Computed values

r2SCAN meta-GGA run on hexagonal Pd2Ge (P-62m) finished: volumetric mass density = 10.50 g cm⁻³, formation energy ΔEcp relative to the most competing phases = -65 meV/atom, cohesive energy Ec = 4.55 eV atom⁻¹, electronic DOS g(EF) = 0.21 per eV per atom [lab value: density = 10.69 g/cm³ (Fe2P type, X-ray density)]
r2SCAN meta-GGA run on KCdAs (P4/nmm, no. 129) finished: volumetric mass density = 4.54 g cm⁻³, formation energy ΔEcp relative to the most competing phases = -102 meV/atom, cohesive energy Ec = 2.16 eV atom⁻¹
DFT-LDA run on RbIF2 (C2/m, no. 12) finished: volumetric mass density = 4.44 g cm⁻³
r2SCAN meta-GGA run on Sb2Se2S (R-3m) finished: volumetric mass density = 5.29 g cm⁻³, formation energy ΔEcp relative to the most competing phases = 31 meV/atom, cohesive energy Ec = 2.88 eV atom⁻¹
r2SCAN meta-GGA run on LiInS2 (Pna2_1, no. 33) finished: volumetric mass density = 3.37 g cm⁻³, formation energy ΔEcp relative to the most competing phases = -63 meV/atom, cohesive energy Ec = 3.61 eV atom⁻¹ [lab value: density = 3.54 g/cm³ (orthorhombic)]
r2SCAN meta-GGA run on BaB2C4 (C2, no. 5) finished: volumetric mass density = 3.69 g cm⁻³, cohesive energy Ec = 6.72 eV atom⁻¹, electronic DOS g(EF) = 0.009 per eV per atom
r2SCAN meta-GGA run on Fe3Ni2B4 (Immm) finished: volumetric mass density = 6.94 g cm⁻³, formation energy ΔEcp relative to the most competing phases = 82 meV/atom, cohesive energy Ec = 5.53 eV atom⁻¹, electronic DOS g(EF) = 0.51 per eV per atom
r2SCAN meta-GGA run on CaLa2O3Te (C2/m, no. 12) finished: volumetric mass density = 5.69 g cm⁻³, cohesive energy Ec = 6.18 eV atom⁻¹
r2SCAN meta-GGA run on LaPd2Al3 (P6/mmm, no. 191) finished: volumetric mass density = 6.44 g cm⁻³, formation energy ΔEcp relative to the most competing phases = -41 meV/atom, cohesive energy Ec = 4.70 eV atom⁻¹, electronic DOS g(EF) = 0.42 per eV per atom
r2SCAN meta-GGA run on beta-BiAsO4 finished: volumetric mass density = 7.60 g cm⁻³, formation energy ΔEcp relative to the most competing phases = -136 meV/atom, cohesive energy Ec = 4.18 eV atom⁻¹ [lab value: density = 7.64 g/cm³ (tetrarooseveltite, scheelite type, from X-ray cell)]
r2SCAN+D4 run on ZnTe4Cl4 (I-4, no. 82) finished: volumetric mass density = 4.07 g cm⁻³, formation energy ΔEcp relative to the most competing phases = 45 meV/atom
r2SCAN meta-GGA run on LiMg3Au4Ge4 (I-42m), no spin finished: volumetric mass density = 8.27 g cm⁻³, cohesive energy Ec = 3.33 eV atom⁻¹, electronic DOS g(EF) = 0.332 per eV per atom
r2SCAN+rVV10 run on CsIF6 (R-3) finished: volumetric mass density = 4.34 g cm⁻³, cohesive energy Ec = 3.03 eV atom⁻¹
r2SCAN meta-GGA run on Mg4ZnO5 (I4/mmm) finished: volumetric mass density = 4.29 g cm⁻³, formation energy ΔEcp relative to the most competing phases = 19 meV/atom, cohesive energy Ec = 4.94 eV atom⁻¹
r2SCAN meta-GGA run on Li3IrH (P-6m2) finished: volumetric mass density = 6.30 g cm⁻³, formation energy ΔEcp relative to the most competing phases = 203 meV/atom, cohesive energy Ec = 2.98 eV atom⁻¹, electronic DOS g(EF) = 0.19 per eV per atom
r2SCAN+rVV10 run on NaScAs2O7 (C2) finished: volumetric mass density = 3.85 g cm⁻³, formation energy ΔEcp relative to the most competing phases = -13 meV/atom, cohesive energy Ec = 5.02 eV atom⁻¹
r2SCAN+rVV10 run on Bi2PoTe2 (R-3m, no. 166) finished: volumetric mass density = 8.19 g cm⁻³, formation energy ΔEcp relative to the most competing phases = 24 meV/atom, cohesive energy Ec = 2.72 eV atom⁻¹
r2SCAN+rVV10 run on Zn4TeCl6 (R3, no. 146) finished: volumetric mass density = 3.43 g cm⁻³, formation energy ΔEcp relative to the most competing phases = 26 meV/atom, cohesive energy Ec = 2.79 eV atom⁻¹
r2SCAN+rVV10 run on La3Sb (Pm-3n, no. 223) finished: volumetric mass density = 6.92 g cm⁻³, cohesive energy Ec = 4.48 eV atom⁻¹, electronic DOS g(EF) = 0.94 per eV per atom
r2SCAN meta-GGA run on Cs4Na3NbAs4 (P-42m, no. 111) finished: volumetric mass density = 4.08 g cm⁻³, formation energy ΔEcp relative to the most competing phases = -45 meV/atom, cohesive energy Ec = 2.66 eV atom⁻¹
r2SCAN+rVV10 run on CaCuSbH (P4/nmm) finished: volumetric mass density = 5.23 g cm⁻³, formation energy ΔEcp relative to the most competing phases = 60 meV/atom, cohesive energy Ec = 3.40 eV atom⁻¹, electronic DOS g(EF) = 0.20 per eV per atom
r2SCAN+rVV10 run on Ba2SiTe4 (P2_1/m, no. 11) finished: volumetric mass density = 5.20 g cm⁻³, formation energy ΔEcp relative to the most competing phases = 3 meV/atom, cohesive energy Ec = 4.04 eV atom⁻¹ [lab value: density = 5.22 g/cm³ (monoclinic)]
r2SCAN+rVV10 run on Na2Si4O9 (P-1, no. 2) finished: volumetric mass density = 2.46 g cm⁻³, cohesive energy Ec = 5.98 eV atom⁻¹ [lab value: Na2Si4O9 (ertixiite, Pa-3): density = 2.35 g/cm³]
vdW-DF3-opt2 run on Pb3GeBr8 (R-3m, no. 166) finished: volumetric mass density = 5.53 g cm⁻³, formation energy ΔEcp relative to the most competing phases = 37 meV/atom